Computed values

compound; space group; theory; remark; mixing energy relative to MgSe and CaSe in the P63mc structure [meV per atom]
CaMgSe2; C2/m, No. 12; LDA; doubtful: the cell and its end members may not have kept one structure; 27.57